First-principles data

With MS1, we obtain for ordered Zn0.625Hg0.375Se0.5Te0.5 (Cm) (remark: doubtful: it includes the strain energy of another functional's geometry) an energy of mixing from Zn2SeTe and Hg2SeTe in the P3m1 structure of 14.75 meV/atom.